According to PBEsol+SOC, a (1 0 1) slab of UNiSb2 in P4/nmm, #129 (7.7 Å film) has a net magnetization of 0.39 μ_B/atom.

At the MGGAC level, a substitutional nickel impurity at the cobalt site (Ni_Co) in Ta3Co in Pm-3n, #223 (1 in 8) shows an electronic DOS in a window of about ±0.4 eV centered on the Fermi energy of 0.710 states/eV per atom.

According to PET-OMat-S (machine-learned potential), the (101) surface of Zr4NiAg in P4/mcc (8.2 Å film) has an E_surf of 1.41 J/m2.

According to r2SCAN meta-GGA, NbW2Pt2Si6 in Cm has a bulk modulus of 197 GPa.

At the HSE06 hybrid DFT level, a (1 0 0) slab of Sc2Se2Te in Immm, #71 (7.8 Å film) shows an electron affinity (EA) of 3.71 eV.

At the DFT (PBEsol) level, CuAgBiO4 in P-1 shows a ρ of 8.569 g/cm3, an average nearest-neighbor distance of 2.006 Å, an a-axis lattice constant of 5.873 Å, a unit-cell edge length b of 5.877 Å, a cell parameter along the c axis of 6.391 Å and an average distance between Cu and its 4 nearest neighbours of 1.895 Å.

At the DFT (PBEsol) level, Cr3CAs in Cmcm (remark: not the ground state) shows an electronic DOS in a window of about ±0.4 eV centered on the Fermi energy of 1.015 states/eV per atom, a spin polarization near E_F of -0.86 % and a largest local magnetic moment (spin contribution) of 0.544 μB.

At the DFT-LDA level, a substitutional cadmium impurity at the aluminum site (Cd_Al) in Sc2RuAl3 in P63/mmc, #194 (16.7% Cd) (remark: doubtful: the average over energy may be far from the value at the Fermi level itself, and can even change the other way) shows an electronic DOS in a window of about ±0.4 eV centered on the Fermi energy of 0.685 states/eV per atom.